Computed values

Within r2SCAN, double perovskite Sr2SmSbO6 (remark: 4f levels left out) is found to have an E_hull of 0.0 meV/atom, a D_calc of 6.21 g cm⁻³ and a SOC-corrected formation energy of -2.881 eV atom⁻¹. In experiments on Sr2SmSbO6 (tetragonal), the density is 6.26 g/cm³.